Simulation summary

According to hybrid DFT (HSE06), In_Sn in cassiterite (stannic oxide) (net spin 2 μB at charge +1 and 1 μB at charge 0) (remark: from an extrapolated curve; such values missed their lab check) has a Franck–Condon shift dFC in charge state +1, from the geometry of charge state 0 of 1.12 eV and a dimensionless Huang–Rhys coupling constant S for the defect relaxing in charge state +1 from its charge 0 geometry of 38. At the DFT (PBEsol) level, Ba,W-codoped polar orthorhombic HfO₂ (Pca2₁) with 6.25% Ba and 6.25% W on the cation sites (stress-free, one quasi-random Hf28Ba2W2O64 cell, uniform polarization reversal with oxygen crossing the cation planes, through Pbcm) (remark: not checked against measurements) shows a ferroelectric switching barrier of 125.8 meV per formula unit, an E_reversed − E_initial (dopants fixed in place) of 2.0 meV per formula unit and a Ps along c (ΔP/2) of 73.8 μC/cm2.